crystal, symmetry, method, remark, electron effective mass m* [m₀]
LuGe2NbO8, I-4, HSE06, doubtful, 2.37
Ag2InF5, Immm, LDA, -, 0.45